Computed values

PBEsol gives Cs2SrCaCl6 (space group Fm-3m, #225) an E_f of -2.33 eV/atom.
r2SCAN+D3(BJ) gives Cu2SbPS8 (space group C2, #5) an E_f of -0.17 eV/atom.
BLYP predicts that HfNbRh6 (space group P4/mmm, #123) has an E_f of -0.64 eV/atom.
PBEsol predicts that Mg3MoP4 (space group Pmn2_1, #31) has an E_f of -0.23 eV/atom.
SCAN predicts that InB3P4 (space group P-4m2, #115) (remark: doubtful: it includes the strain energy of another functional's geometry) has an E_f of -0.18 eV/atom.
PBEsol predicts that HfZrTi2Ni4Ge4 (space group Pm) has an E_f of -0.77 eV/atom.
MACE-MPA-0 (machine-learned potential) gives CrRh2 (space group Immm, #71) (remark: not the ground state) an E_f of -0.05 eV/atom.
LDA predicts that MgYNO (space group Pmc2_1, #26) (remark: doubtful: it includes the strain energy of another functional's geometry) has an E_f of -2.37 eV/atom.
LDA predicts that MgZn4Se4Te (space group Cm) has an E_f of -0.71 eV/atom.
LDA predicts that LaAu4Sn (space group P6/mmm) (remark: doubtful: it includes the strain energy of another functional's geometry) has an E_f of -0.45 eV/atom.
PET-OMat-S+D3(BJ) (machine-learned potential) predicts that RbKH2Cl4 (space group I422, #97) has an E_f of -1.52 eV/atom.
SevenNet-l3i5 (machine-learned potential) gives Sc2Si (space group Cmcm, #63) an E_f of -0.62 eV/atom.
r²SCAN predicts that Sn5S2Se3 (space group Immm) has an E_f of -0.41 eV/atom.
r²SCAN gives TaW3Ag2 (space group Cmmm, #65) an E_f of 0.37 eV/atom.
BLYP gives SrLa2Te2F4 (space group I4/mmm, #139) an E_f of -3.22 eV/atom.
PET-OMAD-S (machine-learned potential) predicts that Cs2AgRhCl6 (space group P-3m1, #164) has an E_f of -1.23 eV/atom.
rVV10 predicts that GeCl3 (space group R-3, #148) has an E_f of -1.00 eV/atom.
r²SCAN predicts that RhRu (space group Pm-3m, #221) has an E_f of 0.49 eV/atom.
r2SCAN+rVV10 predicts that Ag2CdVS2Te2 (space group Fmm2) (remark: doubtful: it includes the strain energy of another functional's geometry) has an E_f of -0.40 eV/atom.
r2SCAN+rVV10 gives LuFeNO (space group P4/mmm, #123) an E_f of -1.73 eV/atom.
PBEsol predicts that CdZn3O4 (space group Pmm2, #25) has an E_f of -1.33 eV/atom.
MS2 predicts that RbTaO3 (space group Cmmm, #65) (remark: doubtful: it includes the strain energy of another functional's geometry) has an E_f of -2.69 eV/atom.
r2SCAN+SOC gives BaCuAlSi2 (space group I-4m2, #119) an E_f of -0.32 eV/atom.
PBEsol predicts that K2Ag2ZrSe4 (space group C2/m) has an E_f of -0.94 eV/atom.